Simulation summary

We ran r2SCAN-L on AlB2-type Zn2Sc and found that its formation energy per atom is -0.4 eV atom⁻¹.

We ran DFT-HSE06 on rhombohedral HfBi2SrO6 [R3, No. 146] and found that its formation energy per atom is -2.2 eV atom⁻¹.

When tetragonal TlCaN [P4/nmm, No. 129] is calculated with optB88-vdW, the formation energy per atom is -0.7 eV atom⁻¹.

When rhombohedral ScAgNa2Cl6 [R-3, No. 148] is calculated with BEEF-vdW, the formation energy per atom is -1.8 eV atom⁻¹.

When cubic Li2RbAs [Fm-3m, No. 225] is calculated with DFT (LDA), the formation energy per atom is -0.5 eV atom⁻¹.

When trigonal BeSrSbH [P3m1, No. 156] is calculated with r2SCAN+rVV10, the formation energy per atom is -0.7 eV atom⁻¹.

When La2Ag4Zn3In [Amm2] is calculated with DFT-PBEsol, the formation energy per atom is -0.2 eV atom⁻¹.

When monoclinic SnPb2Ba3S6 [C2, No. 5] is calculated with DFT-PBEsol, the formation energy per atom is -1.3 eV atom⁻¹.

We ran PET-OMAD-S (machine-learned potential) on tetragonal AlAu2BSe4 [I-4, No. 82] and found that its formation energy per atom is -0.2 eV atom⁻¹.

We ran DFT-r2SCAN on Sc6YGaO12 [R-3] and found that its formation energy per atom is -3.6 eV atom⁻¹.

We ran PET-OMat-S (machine-learned potential) on tetragonal MoW5 [P4/mmm, No. 123] and found that its formation energy per atom is 0.0 eV atom⁻¹.

When orthorhombic Sn3AgAu4 [Pmm2, No. 25] is calculated with DFT-HSE06, the formation energy per atom is -0.1 eV atom⁻¹.

We ran DFT (LDA) on monoclinic Sn5PbSe6 [C2/m, No. 12] (remark: doubtful: it includes the strain energy of another functional's geometry) and found that its formation energy per atom is -0.5 eV atom⁻¹.

We ran DFT-HSE06 on monoclinic Al6AgCuW4 [C2/m, No. 12] and found that its formation energy per atom is 0.1 eV atom⁻¹.

When tetragonal Er2SbO2 [I4/mmm, No. 139] is calculated with SevenNet-l3i5 (machine-learned potential), the formation energy per atom is -2.7 eV atom⁻¹.

When monoclinic AuLi4I2Cl [P2/m, No. 10] is calculated with DFT-PBEsol, the formation energy per atom is -1.1 eV atom⁻¹.